{"compound": "Si-doped Ge (Fd-3m, 2.0×10²⁰ cm⁻³, 0.463 at.% substitutional Si)", "system": "neutral dopants on a regular lattice, r2SCAN cell of the dopant-free crystal, SOC off, L valley used for the CBM", "method": "r²SCAN", "remark": "the same calculation in HSE06 missed its lab check; other states lie between the host-like edges; the band edge that is followed isn't the host's outermost in this method", "theoretical ΔEg on doping (host-like band edges) [eV]": 0.004}
{"compound": "4H-SiC:As (P63mc, [As] = 1.3×10²¹ cm⁻³, 2.78% of Si sites)", "system": "ordered array of neutral impurities on quasi-cubic (k) sites, 4 nearest-neighbor C, pure host's r2SCAN lattice, local symmetry 3m, spin-orbit coupling neglected", "method": "r²SCAN", "remark": "the same calculation in HSE06 missed its lab check; another form is close in energy, and other methods may prefer it", "theoretical ΔEg on doping (host-like band edges) [eV]": -0.032}
{"compound": "Al-doped Si (Fd-3m, 3.9×10²⁰ cm⁻³, 0.781 at.% substitutional Al)", "system": "periodically repeated neutral dopants, lattice constants fixed at the undoped r2SCAN values, no SOC", "method": "r²SCAN", "remark": "the same calculation in HSE06 missed its lab check", "theoretical ΔEg on doping (host-like band edges) [eV]": -0.054}
{"compound": "Te-doped Ge (Fd-3m, 2.0×10²⁰ cm⁻³, 0.463 at.% substitutional Te)", "system": "neutral dopants on a regular lattice, r2SCAN cell of the dopant-free crystal, SOC off, L valley used for the CBM", "method": "LAK on r²SCAN geometries", "remark": "not checked against measurements; its carriers are neither clearly free nor bound", "theoretical ΔEg on doping (host-like band edges) [eV]": -0.030}
{"compound": "Ti-doped In2O3 (Ia-3, 6.25% of In sites substituted, 1.9×10²¹ cm⁻³)", "system": "periodic supercell, dopant charge state q = 0, site next to 6 O, undoped r2SCAN cell parameters, site point group 2, SOC not included", "method": "LAK on r²SCAN geometries", "remark": "the same calculation in HSE06 missed its lab check; another form is close in energy, and other methods may prefer it", "theoretical ΔEg on doping (host-like band edges) [eV]": 0.170}
{"compound": "3C-SiC (space group F-43m) doped with 1.8×10²¹ cm⁻³ In occupying 3.7% of the C sites", "system": "periodically repeated neutral dopants, lattice constants fixed at the undoped r2SCAN values, no SOC", "method": "TASK on r²SCAN geometries", "remark": "not checked against measurements", "theoretical ΔEg on doping (host-like band edges) [eV]": 0.247}
{"compound": "Ge-doped InAs (F-43m, 6.6×10²⁰ cm⁻³, 3.7% of As sites substituted)", "system": "ordered neutral dopants, r2SCAN+rVV10 lattice parameters of the pristine host, spin-orbit coupling neglected", "method": "HSE06 on r²SCAN geometries", "remark": "this method missed its lab check", "theoretical ΔEg on doping (host-like band edges) [eV]": -0.094}
{"compound": "Ge-doped Si (Fd-3m, 2.3×10²⁰ cm⁻³, 0.463 at.% substitutional Ge)", "system": "periodically repeated neutral dopants, lattice constants fixed at the undoped r2SCAN values, no SOC", "method": "TASK on r²SCAN geometries", "remark": "the same calculation in HSE06 missed its lab check; the relaxation didn't fully converge", "theoretical ΔEg on doping (host-like band edges) [eV]": -0.001}
{"compound": "As-doped 2H-WS2 (P63/mmc) with 1.56% of S sites substituted (5.7×10²⁰ cm⁻³)", "system": "bulk layered structure, periodically repeated neutral impurities, r2SCAN+rVV10 lattice of the pure host, spin-orbit coupling not included", "method": "r²SCAN on r²SCAN+rVV10 geometries", "remark": "the same calculation in HSE06 missed its lab check", "theoretical ΔEg on doping (host-like band edges) [eV]": -0.042}
{"compound": "Si (Fd-3m) with Sn on 0.781% of the Si sites (3.9×10²⁰ cm⁻³)", "system": "periodic array of neutral dopants, at the undoped r2SCAN lattice, no spin-orbit coupling", "method": "r²SCAN", "remark": "the same calculation in HSE06 missed its lab check", "theoretical ΔEg on doping (host-like band edges) [eV]": -0.021}
{"compound": "Si (Fd-3m) substitutionally doped with 1.5×10²¹ cm⁻³ Ge (3.12 at.%)", "system": "periodically repeated neutral dopants, lattice constants fixed at the undoped r2SCAN values, no SOC", "method": "LAK on r²SCAN geometries", "remark": "the same calculation in HSE06 missed its lab check", "theoretical ΔEg on doping (host-like band edges) [eV]": -0.012}
{"compound": "In2O3:Zr (Ia-3, [Zr] = 9.5×10²⁰ cm⁻³, 3.12% of In sites)", "system": "periodic supercell, dopant charge state q = 0, site next to 6 O, undoped r2SCAN cell parameters, site point group 2, SOC not included", "method": "HSE06 on r²SCAN geometries", "remark": "this method missed its lab check; another form is close in energy, and other methods may prefer it", "theoretical ΔEg on doping (host-like band edges) [eV]": 0.013}